First-principles data

Within DFT-r2SCAN, cubic Al1 Fe1 (space group Pm-3m, No. 221) ((110)[001] shear loading, all other σij = 0) (remark: a lower, probably false magnetic state was set aside; run without spin, though a magnetic state lies lower at the highest stress; past the first instability in r2SCAN) is found to have a relative volume change at 17.5% shear strain of 2.1 %, a relative volume change at 21% shear strain of 2.9 %, a relative volume change at 24.5% shear strain of 3.8 %, a relative volume change at 28% shear strain of 4.7 %, a relative volume change at 31.5% shear strain of 5.7 % and a relative volume change at 35% shear strain of 6.6 %.

oxygen-doped SiGe (F-43m) with a dopant concentration of 3.7×10²⁰ atoms/cm³ (1.56% of the germanium replaced) (ordered alloy, periodic array of neutral dopants, at the undoped r2SCAN lattice, site symmetry mm2, no spin-orbit coupling) was studied in TASK on r2SCAN geometries (remark: not checked against measurements), where its CB group velocity divided by that of the pristine host, corrected for supercell folding and taken at the level one electron per impurity atom would reach equals 0.98, its conduction-band spectral weight after unfolding, at the energy one electron per impurity atom would reach equals 86 %, its O character of the conduction band at the Fermi level corresponding to one electron per dopant equals 1.1 % and its pre-doping CB weight on the replaced atom at EF for 1 e⁻ per dopant equals 0.8 %.

The band of the Ru-O stretch of O bonded to Ru (one mode per cell) at the reacting site after the step RuO4 → RuO3* + O* on bare (0001)-oriented Ru (cell area 1.0 nm²) was studied in DFT-PBEsol (remark: not checked against measurements; the product may have lower forms), where its infrared band strength per cell for out-of-plane polarisation equals 68 km/mol.

Intact adsorbed HCOOH on fluorinated wurtzite ZnO(10-10), with 11.9 F per nm² (coverage 0.75 per nm²) was studied in r2SCAN on r2SCAN+rVV10 geometries (remark: the surface is metastable, as it has a lower form; at best metastable, as a reacted form is lower), where its ΔE_vac relative to the adsorbate-free surface equals -0.48 eV.

polar orthorhombic (Pca21) ZrO2 with N on 1.56% of the anion sites and Cl on 1.56% of the anion sites (stress-free, Zr32O62NCl cell, lowest unconstrained path found for polarization reversal in 32 formula units) was studied in r2SCAN+rVV10 (remark: not checked against measurements), where its switching barrier Eb equals 42.6 meV per formula unit.

A C atom (in C4H10AlO; bonded to H, O and 2 C) of the adsorbed product of the step O-H* + AlMe2(OiPr) → O-AlMe(OiPr)* + CH4 on hydroxylated anatase TiO2(001) surface (4.7 terminal OH/nm²) (θ = 0.78 nm⁻²) was studied in PBEsol ΔSCF on r2SCAN+rVV10 geometries (remark: not checked against measurements; the real surface's full reconstruction is left out; the product may have lower forms), where its chemical shift of the C 1s binding energy against C with H, O and 2 C neighbours in a free dimethylaluminium isopropoxide (DMAI) molecule equals -0.27 eV.

One impact of a neutral 50 eV Ar atom on fluorinated (-111) surface of monoclinic HfO2 with 18.3 fluorine atoms per square nanometer (incident along the normal, on a line that passes 1.88 Å from F 1.8 Å above the top and 1.18 Å from F 1.2 Å above the top, slab at 0 K) was studied in r2SCAN molecular dynamics (remark: one trajectory, not a mean), where its final kinetic energy Ek of the atoms left behind after a 478 fs simulation equals 9.28 eV, its increase in potential energy at the end of the 478 fs run equals 16.17 eV and its energy dissipated by the damping representing the surrounding solid by the end of the 478 fs run equals 20.65 eV.

The reaction O-Co(C5H5)* + iPrOH → O-Co(OiPr)* + CpH (co-reactant's ligand exchange; following O-H* + CoCp2 → O-Co(C5H5)* + CpH; the grafted Co is bonded to one O and one OH of the surface) on OH-terminated α-cristobalite SiO2(101), 4.9 single SiOH/nm² (1.63 nm² surface cell) was studied in r2SCAN+rVV10 (remark: not checked against measurements; a second program differs on some of this step's energies; the reference surface isn't in its lowest form; the reference surface relaxed to a lower form), where its reaction energy with both reactants and products at infinite separation equals 0.45 eV, its product-complex energy relative to the separated reactants (products adsorbed, not yet desorbed) equals -0.43 eV and its desorption energy of the gaseous product equals 0.88 eV.

the gas-phase oxidative addition Ru(cymene) + HBr → RuH(cymene)Br (cymene: p-cymene) was studied in ωB97X-D3(BJ), where its Br···H separation in the product after cleavage of this bond equals 2.85 Å, its product Mayer bond order for the broken bromine–hydrogen bond equals 0.00, its Ru–Br internuclear separation for the product's new bond equals 2.41 Å, its Mayer's bond order for the new ruthenium-bromine bond in the reaction product equals 0.90, its Ru–H internuclear separation for the product's new bond equals 1.60 Å and its Mayer's bond order for the new ruthenium-hydrogen bond in the reaction product equals 0.92.

Within optB88-vdW on rev-vdW-DF2 geometries, an ordered monolayer of the amine C8H19N (R-NH2 → RNH2*, R = octyl) on Re(0001) (clean surface) (4.36 molecules/nm², 2 per cell) (remark: this kind of calculation missed its lab check; such changes were mostly too negative; noisy by about 0.05 eV) is found to have a change in work function after coating (Δφ) of -2.85 eV.

Co substituting for Al at the coincidence interface of RuAl(110) with O-terminated α-quartz SiO2(0001) (one solute atom per 1.26 nm², matched at 10:6 surface cells, rotated by 0°, SiO2 strained by 1.1% and -1%) was studied in DFT-r2SCAN (remark: this method missed its lab check; an idealized interface, with no sites tried inside the SiO2; the partner has distorted; the host has moments that may be an artifact; the interface was relaxed in a higher electronic state; may depend strongly on the coverage; the conductor would break within itself first; the fracture surfaces are metastable; the bare oxygen-rich face may have a lower form), where its Rice-Wang embrittlement energy per solute atom, signed negative for embrittlers and positive for cohesion enhancers, solute ending up on the RuAl fracture surface equals -0.21 eV and its change in Griffith work of interfacial separation due to the solute, per unit area, solute on the RuAl free surface after cleavage equals -0.03 J/m2.

Cl on O's site in amorphous In-Ga-Zn oxide (In:Ga:Zn = 1:1:2) was studied in HSE06 (relaxed in HSE06) (remark: a learned potential made the glass; not checked against measurements; the sites that gave a value needn't be typical), where its standard deviation across sites of the reaction energy ΔE for V_O (q = 0) + ½Cl2 → filled vacancy (q = +1) at EF = E_CBM equals 0.33 eV.